DFT results

LiH (Fm-3m), +3% uniaxial strain along [110]; MACE-MPA-0 (machine-learned potential); elastic strain energy: 2.000 meV atom⁻¹; uniaxial stress (+ tensile, − compressive): 2.579 GPa
cubic cadmium sulfide (F-43m), (001) in-plane biaxial strain of -3%; Stillinger-Weber (force field); elastic strain energy: 17.73 meV atom⁻¹; average in-plane stress (σ_xx + σ_yy)/2 (tensile > 0): -3.968 GPa
SnTiBa2O6 (P4/mmm), -3% biaxial (110) strain at constant perpendicular cell length; rigid-ion Morse (force field); elastic strain energy: 31.66 meV atom⁻¹; average in-plane stress (σ_xx + σ_yy)/2 (tensile > 0): -13.56 GPa
AlIn5P4As2 (Cm), (001) in-plane biaxial strain of +3%; DFT-PBEsol; elastic strain energy: 18.33 meV atom⁻¹; average in-plane stress (σ_xx + σ_yy)/2 (tensile > 0): 3.707 GPa
TiZr2Pb3O9 (Pm), (001) in-plane biaxial strain of -2%; SevenNet-0+D3(BJ) (machine-learned potential); elastic strain energy: 5.328 meV atom⁻¹; average in-plane stress (σ_xx + σ_yy)/2 (tensile > 0): -2.120 GPa
ZnCd2S2Se (P3m1), +2.25% biaxial (0001) strain at constant perpendicular cell length; Stillinger-Weber (force field); elastic strain energy: 12.16 meV atom⁻¹; average in-plane stress (σ_xx + σ_yy)/2 (tensile > 0): 3.470 GPa
Mo2TaC3 (P-6m2), +1.6% [0001] uniaxial strain; PET-OMat-S (machine-learned potential); elastic strain energy: 5.390 meV atom⁻¹; uniaxial stress (+ tensile, − compressive): 9.860 GPa
Cu6Ni2Pt3Co (Pmm2), (100) in-plane biaxial strain of -2.4%; EAM (force field); elastic strain energy: 10.45 meV atom⁻¹; average in-plane stress (σ_xx + σ_yy)/2 (tensile > 0): -5.819 GPa